Computed values

LAK on r2SCAN geometries gives an O atom (bonded to 1 In, 1 Ga and 2 Zn at 1.88 to 2.26 Å) in amorphous InGaZnO4 of low density (5.53 g/cm³) (defect-free, quenched sample 4) (remark: such values missed their lab check; a learned potential made the glass) a quadrupole coupling C_Q of ¹⁷O of 3.02 MHz.